ordered HfSe0.5Te1.5 (space group Pm, #6), ultrathin sheet, 2 layers; r2SCAN+D3(BJ); density of states N(E) averaged over approximately E_F ± 0.2 eV 0.108 states/eV per atom
Mg4Rh3Cu (space group I4/mmm), (100) surface, 10.9 Å film; r2SCAN; density of states N(E) averaged over approximately E_F ± 0.2 eV 0.337 states/eV per atom
lacunar spinel GaV4S8 (space group F-43m, #216), (001) face, 9.5 Å film; r2SCAN+rVV10; density of states N(E) averaged over approximately E_F ± 0.2 eV 0.537 states/eV per atom
PtIn5 (space group I4/mcm), (100) surface, 10.5 Å film; r2SCAN+SOC; density of states N(E) averaged over approximately E_F ± 0.2 eV 0.464 states/eV per atom
intermetallic Ba2Zn, (110)-cut slab, about 12 Å thick, with Sr for the outermost Ba; PBEsol; density of states N(E) averaged over approximately E_F ± 0.2 eV 0.945 states/eV per atom
intermetallic WCr2, (001)-cut slab, about 13 Å thick, with V for the outermost Cr; PBEsol; density of states N(E) averaged over approximately E_F ± 0.2 eV 0.857 states/eV per atom; spin polarization around the Fermi energy 11.61 %; maximum local spin moment 1.211 μB
intermetallic Cu5Sn (space group Cmmm, #65), (100) face, 3.8 Å film; r2SCAN+SOC; density of states N(E) averaged over approximately E_F ± 0.2 eV 0.309 states/eV per atom
AuMn4C2As (space group P-6m2, #187), (11-20) face, 5.9 Å film; r2SCAN+rVV10; density of states N(E) averaged over approximately E_F ± 0.2 eV 0.483 states/eV per atom; spin polarization around the Fermi energy -11.57 %; maximum local spin moment 3.488 μB
intermetallic PtPd3 (space group P-6m2, #187); rVV10; density of states N(E) averaged over approximately E_F ± 0.2 eV 2.049 states/eV per atom; Fermi-surface average of v_F 2.550 10⁵ m/s
Ir5Rh4 (space group Immm); r2SCAN+D3(BJ)-ATM+SOC; density of states N(E) averaged over approximately E_F ± 0.2 eV 0.999 states/eV per atom
intermetallic Ti4MnBi2 (space group I4/mcm, #140), (100) face, 10.4 Å film; r2SCAN; density of states N(E) averaged over approximately E_F ± 0.2 eV 0.509 states/eV per atom; spin polarization around the Fermi energy 28.51 %; maximum local spin moment 1.427 μB
copper diselenide (space group P63/mmc, #194), (0001) face, 9.7 Å film; HSE06; density of states N(E) averaged over approximately E_F ± 0.2 eV 0.554 states/eV per atom
intermetallic ZrCuGa (space group P-6m2, #187), (11-20) face, 10.4 Å film; r2SCAN+D3(BJ)-ATM; density of states N(E) averaged over approximately E_F ± 0.2 eV 0.609 states/eV per atom
CoAuIn (space group P3m1), (11-20) surface, 8.9 Å film; HSE06; density of states N(E) averaged over approximately E_F ± 0.2 eV 0.289 states/eV per atom; spin polarization around the Fermi energy -0.91 %; maximum local spin moment 2.010 μB
intermetallic Mn2FeGa, (110)-cut slab, about 8 Å thick; rMS-RPBEl; density of states N(E) averaged over approximately E_F ± 0.2 eV 0.765 states/eV per atom; spin polarization around the Fermi energy 13.95 %; maximum local spin moment 3.315 μB
intermetallic RuSn4 (space group Ccce, #68), (110) face, 10.9 Å film; MVS; density of states N(E) averaged over approximately E_F ± 0.2 eV 0.453 states/eV per atom
intermetallic NbIr8 (space group I4/mmm, #139), (110) face, 5.8 Å film; TASK; density of states N(E) averaged over approximately E_F ± 0.2 eV 1.073 states/eV per atom
intermetallic Ag3Al, (11-20)-cut slab, about 9 Å thick; r2SCAN; density of states N(E) averaged over approximately E_F ± 0.2 eV 0.291 states/eV per atom
lanthanum bismuth telluride (La2BiTe) (space group I41/amd, #141), (110) face, 9.2 Å film; LDA; density of states N(E) averaged over approximately E_F ± 0.2 eV 0.658 states/eV per atom
manganese zirconium germanide (Mn2ZrGe2) (space group I4/mmm, #139); r2SCAN+rVV10; density of states N(E) averaged over approximately E_F ± 0.2 eV 0.469 states/eV per atom; spin polarization around the Fermi energy 3.13 %; maximum local spin moment 2.707 μB
dihafnium nitride (space group Pnnm, #58), (010) face, 13.6 Å film; PBEsol; density of states N(E) averaged over approximately E_F ± 0.2 eV 0.682 states/eV per atom
intermetallic Ca3Mg2Al7, (100)-cut slab, about 14 Å thick (on the ordered crystal's own axes); r2SCAN (remark: doubtful: a label or description may not fit the structure that was computed); density of states N(E) averaged over approximately E_F ± 0.2 eV 0.398 states/eV per atom
Sc2Ti2CBi2, (001) film, about 15 Å thick (on the ordered crystal's own axes), with Hf for the outermost Sc; PBEsol; density of states N(E) averaged over approximately E_F ± 0.2 eV 0.713 states/eV per atom
intermetallic V5Pt4Ni (space group P4/mmm, #123); HSE06; density of states N(E) averaged over approximately E_F ± 0.2 eV 0.553 states/eV per atom